formula & system & method & remark & free energy rise between the two structures that determine the ωB97M-V barrier (25 °C) [kJ/mol] \\
\hline
aqueous Al-Sb scission with H3PO4 as the etching species (AlCl2(H2O)-SbH2 cluster for AlSb) & 3 additional explicit H₂O, etchant at 1 mol L⁻¹, path starting with binding of the new group at the metal center & B3LYP-D4/C-PCM & this method missed its lab check; the metal has fewer neighbors than in many solids, so may react far more easily than its film; the metal may hold too few waters; ωB97M-V's barriers on metals are below measured ones & 54.2 \\
H3PO4-assisted hydrolysis of the Ge-H bond in GeH(SiH3)2-H, a SiGe cluster model, in water & 1 M etchant, +3 explicit H2O, direct reaction, no adduct formed & B3LYP-D4/C-PCM & this method missed its lab check; ωB97M-V's barriers for Ge and SiGe are far above those from measured etch rates & 144.1 \\
SiH(GeH3)2-H + ClO⁻ reaction (Si-H oxidation in water, cluster model of SiGe) & 1 M etchant, +3 explicit H2O, multi-step oxidation & B3LYP-D4/C-PCM & this method missed its lab check; only the oxidant's O transfer was searched, and its Cl transfer may be much faster & 76.8 \\
H3O⁺-assisted hydrolysis of Si(CH3)2(OH)–OH (a cluster mimicking low-k organosilica) at the Si–O bond in water & with 3 extra explicit water molecules and 1 M etchant, via an associative route & B3LYP-D4/C-PCM & this method missed its lab check; probably too high, as the hydronium must stay beside the bond & 85.9 \\
the aqueous cleavage of the Si-O bond of SiF3-OZr(OH)3 (a cluster model of a silicate of Zr) by HF with H3O⁺ & 3 further explicit waters, etchant at 1 mol/L, its parts already together, associative path & B3LYP-D4/C-PCM & this method missed its lab check; the metal has fewer neighbors than in many solids, so may react far more easily than its film; the metal may hold too few waters; forms with a further bridge, which can be much lower, were left out & 44.9 \\
the aqueous cleavage of the Ge-Si bond of GeH(SiH3)(OH)-SiH3 (a cluster model of SiGe) by water (helped by NH3) & 3 further explicit waters, etchant at 1 mol/L, associative path & B3LYP-D4/C-PCM & this method missed its lab check; ωB97M-V's barriers for Ge and SiGe are far above those from measured etch rates & 123.3 \\
Si–Si bond scission by OH⁻ in water for the silicon model cluster SiH2(SiH3)–SiH3 & with 4 extra explicit water molecules and 1 M etchant, via an associative route & B3LYP-D4/C-PCM & this method missed its lab check & 74.4 \\
Ge-Si bond oxidation by H2O2 + HCl in water (SiGe, cluster model GeH(OH)2-SiH3) & stepwise oxidation by 1 molar preassociated etchant with 3 added explicit waters & B3LYP-D4/C-PCM & this method missed its lab check; ωB97M-V's barriers for Ge and SiGe are far above those from measured etch rates & 41.4 \\
aqueous PAA/HF oxidation of the edge SiHF-Si bond on an H-terminated Si10 cage representing Si(100) & stepwise oxidation by 1 molar preassociated etchant with 3 added explicit waters & B3LYP-D4/C-PCM & this method missed its lab check & 65.1 \\
Hf–N bond cleavage in HfF3-NH2 (a cluster model of an oxidized hafnium nitride surface) by OH⁻ in aqueous solution & explicit solvation by 3 extra waters, 1 molar etchant, hydrolytic mechanism & B3LYP-D4/C-PCM & this method missed its lab check; the metal has fewer neighbors than in many solids, so may react far more easily than its film; the metal may hold too few waters; ωB97M-V's barriers on metals are below measured ones & 62.1 \\
water-phase oxidation of Ge-H in the germanium model cluster Ge(GeH3)3-H by H2O2 with NH3 & concerted oxidation pathway, 3 extra explicit waters, 1 mol L⁻¹ pre-associated etchant & B3LYP-D4/C-PCM & this method missed its lab check; ωB97M-V's barriers for Ge and SiGe are far above those from measured etch rates & 117.0 \\
NH3-promoted aqueous Ge-Ge hydrolysis in germanium modeled as the Ge(GeH3)2(OH)-GeH3 cluster & with 3 extra explicit water molecules and 1 M etchant, via an associative route & B3LYP-D4/C-PCM & this method missed its lab check; ωB97M-V's barriers for Ge and SiGe are far above those from measured etch rates & 115.0 \\
aqueous oxidation of the Si-As bond of SiF3-AsH2 (a cluster model of arsenic-doped silicon) by peracetic acid & 1 M etchant, +3 explicit H2O, multi-step oxidation & B3LYP-D4/C-PCM & this method missed its lab check & 38.7 \\
Ge-Ge bond oxidation by aqueous peracetic acid (Ge cluster model Ge(GeH3)(OH)2-GeH3) & 1 M etchant, +3 explicit H2O, multi-step oxidation & B3LYP-D4/C-PCM & this method missed its lab check; B3LYP-D4 and ωB97M-V disagree, so the saddle may be misplaced; ωB97M-V's barriers for Ge and SiGe are far above those from measured etch rates & 71.1 \\
aqueous Ge–H oxidation of germanium, modeled as a GeH(GeH3)2-H cluster, with Cl2 as the oxidant & one-step oxidation, [etchant] = 1 M, 3 extra explicit H2O & B3LYP-D4/C-PCM & this method missed its lab check; rough, as its top isn't a saddle; ωB97M-V's barriers for Ge and SiGe are far above those from measured etch rates & 34.2 \\
aqueous cleavage of the Ge-Ge bond of Ge(OGeH3)2(GeH3)-GeH3 (a cluster model of germanium under its native oxide) by HF & with 3 extra explicit water molecules and 1 M etchant, via an associative route & B3LYP-D4/C-PCM & this method missed its lab check; rough, as its top isn't a saddle; ωB97M-V's barriers for Ge and SiGe are far above those from measured etch rates & 130.9 \\
the aqueous cleavage of the Si-Si bond of SiH(OSiH3)2-SiH3 (a cluster model of silicon's native oxide) by OH⁻ & 3 further explicit waters, etchant at 1 mol/L, associative path & B3LYP-D4/C-PCM & this method missed its lab check & 44.4 \\
Si–H bond-breaking reaction of SiH(SiH3)2–H, a cluster model for Si, with F⁻(aq) & no added explicit water, 1 mol L⁻¹ etchant, associative reaction path & B3LYP-D4/C-PCM & this method missed its lab check; rough, as its top isn't a saddle; with so few waters the barrier may be far off & 94.6 \\
cleavage of the Ge–O bond of GeF3–OSi(OH)3, a molecular model of germanium silicate, by H2O2 in aqueous solution with retention of the O–O linkage & with 3 extra explicit water molecules and 1 M etchant, via an associative route & B3LYP-D4/C-PCM & this method missed its lab check; counts from a minimum that may not be reached & 42.2 \\
the aqueous cleavage of the Ti-N bond of Ti(OH)3-NH2 (a cluster model of the oxidised surface of a nitride of Ti) by H3PO4 & 3 further explicit waters, etchant at 1 mol/L, a path on which the metal first binds the new group & B3LYP-D4/C-PCM & this method missed its lab check; the metal has fewer neighbors than in many solids, so may react far more easily than its film; the metal may hold too few waters; ωB97M-V's barriers on metals are below measured ones & 43.6 \\
aqueous Zn-S scission with HBr as the etching species (Zn(OH)(H2O)2-SH cluster for ZnS) & with 3 extra waters treated explicitly, 1 mol L⁻¹ preassembled etchant, direct pathway involving no adduct & B3LYP-D4/C-PCM & this method missed its lab check; the metal has fewer neighbors than in many solids, so may react far more easily than its film; the metal may hold too few waters; ωB97M-V's barriers on metals are below measured ones & 71.0 \\
reaction of the MoO3 model cluster MoO2(OH)-OMoO2OH with HF2⁻ and NH4⁺ in water that breaks the Mo–O bond & 3 additional explicit water molecules, 1 M preassociated etchant, incoming ligand binds to the metal first & B3LYP-D4/C-PCM & this method missed its lab check; a lower path may exist; the metal has fewer neighbors than in many solids, so may react far more easily than its film; the metal may hold too few waters; ωB97M-V's barriers on metals are below measured ones; forms with a further bridge, which can be much lower, were left out & 36.1 \\